* La3Pt2CuIn3 (space group P-62m), (10-10) slab, 13.3 Å thick layer: r2SCAN γ_surf 1.2 J m⁻²
* Nb5In (space group P4/mmm), (110) slab, 9.6 Å thick layer: PET-OMat-S (machine-learned potential) γ_surf 1.8 J m⁻²
* MnPt2Al (space group P4/mmm), (110) slab, 8.0 Å thick layer: HSE06 (remark: not the ground state; doubtful: it includes the strain energy of another functional's geometry) γ_surf 1.7 J m⁻²
* RuRh2Pt (space group I-4m2), (100) surface, 3.8 Å film: HSE06 (remark: doubtful: it includes the strain energy of another functional's geometry) γ_surf 2.6 J m⁻²
* LaYAu4 (space group P4/mmm), (101) slab, 10.4 Å thick layer: PBEsol γ_surf 1.3 J m⁻²
* V2CrMn (space group Fm-3m), (110) slab, 8.1 Å thick layer: HSE06 (remark: doubtful: it includes the strain energy of another functional's geometry) γ_surf 3.5 J m⁻²
* In4PSb3 (space group R3m), (11-20) slab, 6.7 Å thick layer: PBEsol γ_surf 0.5 J m⁻²
* TiNb5Mo6 (space group Immm), (001) slab, 13.5 Å thick layer: PBEsol γ_surf 2.8 J m⁻²
* SrRhBi (space group P21/m), (010) slab, 4.5 Å thick layer: PBEsol γ_surf 0.8 J m⁻²
* Sc2PdGa3 (space group P63/mmc), (10-10) slab, 9.1 Å thick layer: SOGGA (remark: doubtful: it includes the strain energy of another functional's geometry) γ_surf 1.4 J m⁻²
* Nb6WRh (space group I4/mmm), (100) slab, 9.1 Å thick layer: r2SCAN+SOC (remark: doubtful: it includes the strain energy of another functional's geometry) γ_surf 2.5 J m⁻²
* RbMgCrBr6 (space group P312), (11-20) slab, 13.3 Å thick layer: optPBE-vdW (remark: doubtful: it includes the strain energy of another functional's geometry) γ_surf 0.3 J m⁻²